AlAs$_2$Ga$_2$P (space group P3m1, No. 156) | PBE+D3(BJ) | CBM effective mass 0.08 mₑ
ordered Zn$_{0.8}$Cd$_{0.2}$S$_{0.8}$Se$_{0.2}$ (space group Cm, No. 8) | r²SCAN | CBM effective mass 0.17 mₑ
ordered W$_{0.5}$Mo$_{0.5}$Se$_{1.5}$Te$_{0.5}$ (space group C2/m, No. 12) | r²SCAN | CBM effective mass 0.56 mₑ
As$_2$Br$_3$PZn$_6$ (space group P1, No. 1) | GGA-PBEsol | CBM effective mass 0.43 mₑ